When Nb2IrSi2 (100) (P4/mbm, No. 127) (t_film = 9.2 Å) is calculated with HSE06 hybrid DFT, the electronic DOS in a window of about ±0.2 eV centered on the Fermi energy is 0.400 states/eV per atom.
We ran SOGGA11 on a substitutional Ga impurity at the Co site (Ga_Co) in ScCo4Al (F-43m, No. 216) (1-in-16 replacement) and found that its electronic DOS in a window of about ±0.4 eV centered on the Fermi energy is 1.240 states/eV per atom, its spin polarization around the Fermi energy is -32.22 % and its max. atomic spin moment ms is 0.792 μ_B.
We ran r2SCAN meta-GGA on Cs2RuF2I4 (I4/mmm, No. 139) (remark: doubtful) and found that its electron effective mass m* is 6.74 m0.
When LaAg4Al2 (100) (I4/mmm, No. 139) (t_film = 3.5 Å) is calculated with r2SCAN+SOC, the WF is 4.25 eV.
We ran DFT (PBEsol) on Sr2Sc4SO7 (C2/m, No. 12) and found that its formation energy is -3.22 eV/atom.
When L12 Ni3Ge (111) (t_film = 4.1 Å) is calculated with DFT (PBEsol), the surface energy per unit area is 1.88 J/m2.
When neutral interstitial C (C_i) in Si5C3 (P3m1, No. 156) (silicon-rich, 32 atoms/cell) is calculated with PET-MAD-S 1.6 (machine-learned potential), the E_f is 2.38 eV.
We ran DFT (PBEsol) on a (010) film of CoPt3Ni3 (about 7 Å thick (on the ordered crystal's own axes), with Ru for the outermost Pt) and found that its magnetic moment per atom is 0.76 Bohr magnetons per atom.
When alamosite (lead(II) metasilicate) is calculated with r2SCAN meta-GGA, the calculated widest DOS gap near the Fermi level EF is 3.508 eV and the calculated E_gap (HOMO-LUMO) is 3.508 eV.
We ran r2SCAN meta-GGA on a neutral Li interstitial defect (Li_i) in TiBiAl2O6 (R3, No. 146) (simulation box of 40 atoms) (remark: doubtful: the run may have ended in a false, metastable or unconverged electronic or spin state) and found that its electronic DOS in a window of about ±0.4 eV centered on the Fermi energy is 0.191 states/eV per atom.
When CsRbHOCl (010) (Cm, No. 8) (t_film = 8.6 Å) is calculated with DFT (PBEsol), the surface energy per unit area is 0.22 J/m2.
When Nb2GeO6 (Cc, No. 9) is calculated with rev-vdW-DF2, the calculated widest DOS gap near the Fermi level EF is 1.994 eV and the calculated E_gap (HOMO-LUMO) is 1.994 eV.
We ran DFT (PBEsol) on a substitutional Te impurity at the Si site (Te_Si) in Ca3SiO (Imma, No. 74) (1-in-6 replacement) and found that its energy of substitution is -0.54 eV.
We ran r2SCAN+SOC on a substitutional Ba impurity at the Sr site (Ba_Sr) (4-fold site) in Sr3Mg2 (P4/mbm, No. 127) (1-in-18 replacement) (remark: doubtful: it includes the strain energy of another functional's geometry) and found that its energy of substitution is 0.05 eV.
When the neutral Al vacancy (V_Al) (site 2 of 2) in Sr3LaTaAl3O12 (Amm2, No. 38) (simulation box of 40 atoms) is calculated with DFT (PBEsol), the electronic DOS in a window of about ±0.4 eV centered on the Fermi energy is 0.661 states/eV per atom.
We ran AM05 on a (110) film of Fe4CoAl (about 8 Å thick, with In for the outermost Al) and found that its magnetic moment per atom is 1.84 Bohr magnetons per atom.
We ran DFT (PBEsol) on Si substituting for Ga in Na3GaI4 (I4/mmm) (1 in 4) (remark: doubtful) and found that its calculated widest DOS gap near the Fermi level EF is 1.309 eV.
When a substitutional Ag impurity at the Zr site (Ag_Zr) (8-fold site) in D88 Zr5Si3 (1-in-20 replacement) is calculated with DFT (PBEsol), the electronic DOS in a window of about ±0.4 eV centered on the Fermi energy is 0.564 states/eV per atom.
When the (110) surface of RuPtNi3Al5 (P4mm) (8.4 Å film) is calculated with r2SCAN meta-GGA, the electronic DOS in a window of about ±0.2 eV centered on the Fermi energy is 0.501 states/eV per atom.
We ran SevenNet-0+D3(BJ) (machine-learned potential) on Zn3Sb2O6 (P21/c) and found that its elastic-constant Debye temperature TD is 237.9 K.
When AlInO3 (C2/m, No. 12) is calculated with MACE-MPA-0 (machine-learned potential), the bulk modulus B is 141 GPa.
We ran PET-OMat-S (machine-learned potential) on NiCuF6 (R-3, No. 148) (remark: without LO-TO splitting) and found that its highest-frequency Γ mode without LO–TO splitting is 505 1/cm.
When the (11-20) surface of MoCo3Si5 (P3m1) (7.5 Å film) is calculated with HISS, the WF is 4.94 eV.
When RbK2V3Cl18 (Imm2) is calculated with WC (remark: doubtful: it includes the strain energy of another functional's geometry), the formation energy is -1.45 eV/atom.
We ran LDA (VWN) on Np2Ni2In (P4/mbm, No. 127) (remark: not the ground state) and found that its calculated electronic band gap is 0.00 eV.
We ran DFT (PBEsol) on tetragonal rutile vanadium(IV) oxide and found that its magnetic moment per atom is 0.33 Bohr magnetons per atom.
We ran r2SCAN meta-GGA on Ti5NbC2N4 (P3m1, No. 156) and found that its cell length a is 3.031 angstrom and its unit-cell edge length c is 14.95 angstrom.
When CuInSn (F-43m) is calculated with r2SCAN meta-GGA, the formation energy is -0.01 eV/atom.
When a neutral Zr vacancy in ZrWN (P4/nmm) (24-atom cell) is calculated with HSE06 hybrid DFT, the electronic DOS in a window of about ±0.4 eV centered on the Fermi energy is 0.609 states/eV per atom.
When Cu3AuAg2In4Sn2 (Fmm2) is calculated with PET-OMAD-S (machine-learned potential), the mean atomic volume is 20.3 Å^3/atom.
We ran HSE06 hybrid DFT on the (010) surface of Ta3Mo (P21/m) (9.2 Å film) and found that its electronic DOS in a window of about ±0.2 eV centered on the Fermi energy is 0.723 states/eV per atom.
We ran r2SCAN meta-GGA on Hf6Sb2As (10-10) (P-62m, No. 189) (t_film = 6.5 Å) and found that its surface energy per unit area is 1.43 J/m2.